Computed values

Au6Pd5 (Cmmm, no. 65) / r2SCAN / nearest neighbours (Pd–Au): 2.68 Å
S4Sr2Th (Pbam, no. 55) / r2SCAN+rVV10 / nearest neighbours (Th–S): 2.74 Å / nearest neighbours (Sr–S): 2.98 Å
AgK2NbS4 (Fddd, no. 70) / r2SCAN+rVV10 / nearest neighbours (Nb–S): 2.30 Å / nearest neighbours (Ag–S): 2.50 Å / nearest neighbours (K–S): 3.34 Å
Au7Pd5 (C2/m, no. 12) / r2SCAN / nearest neighbours (Pd–Au): 2.80 Å